First-principles data

## Mo17O47 (P2/m, no. 10)
PBEsol results
mean radius of the first coordination shell around the molybdenum site: 1.928 Å